DFT results

Crystal  Symmetry  System  Method  Result
IrNbNi4  F-43m, no. 216  -  PBEsol  near-Fermi-level density of states (DOS, window half-width ≈ 0.4 eV) 1.130 states/eV per atom
AgAl2LaPt2  P-3m1, no. 164  -  SevenNet-l3i5 (machine-learned potential)  atomic volume 20 Å3/atom
ordered Mg0.25Hg0.25Cd0.5Se  I-4, no. 82  1/1 superlattice  rSCAN  E_f -0.8 eV/atom
Ga2Np  P6/mmm, no. 191  -  PBEsol  E_f -0.1 eV/atom
Ba3SrCa4Sn2Si2  P1  2 + 2 superlattice  PET-OMat-S (machine-learned potential)  E_f -0.5 eV/atom
NiP2U  P4/nmm, no. 129  -  PET-OMat-S (machine-learned potential)  E_f -0.8 eV/atom
ordered Co2Zr0.5Ti0.5Si2  P4/mmm, no. 123  1/1 superlattice  BEEF-vdW  E_f -0.7 eV/atom
ordered Ba0.5Sr0.5Ag2Pd  Amm2, no. 38  1/1 superlattice  PET-OMAD-S (machine-learned potential)  E_f -0.2 eV/atom
ordered Mo0.5W0.5BO4  P-4, no. 81  1/1 superlattice  PBEsol+DMFT  largest long-lived d-shell local moment in the paramagnetic state 1.728 Bohr magnetons; maximum equal-time d-shell moment 2.118 Bohr magnetons
Li4SiGeTe6  Pmm2  1 + 1 superlattice  PET-OMAD-S+D3(BJ) (machine-learned potential)  atomic volume 27 Å3/atom
cubic CaNbO3  -  -  MACE-MPA-0 (machine-learned potential)  E_f -2.8 eV/atom
ordered AgZn0.5Cd0.5In0.5Ga0.5  Pm, no. 6  1/1 superlattice  r2SCAN  atomic volume 19 Å3/atom
Ag5Pd5Sn2  Pmmm, no. 47  1/1 superlattice  LAK  E_f -0.2 eV/atom
AuBiLaSb  Pmm2, no. 25  -  PBEsol  near-Fermi-level density of states (DOS, window half-width ≈ 0.4 eV) 0.357 states/eV per atom
Ga4HfSc  Pmmm, no. 47  1/1 superlattice  PBEsol  near-Fermi-level density of states (DOS, window half-width ≈ 0.4 eV) 0.314 states/eV per atom
ordered Nb3Te0.5S0.5  P-3, no. 147  3/3 superlattice  r2SCAN  E_f -0.2 eV/atom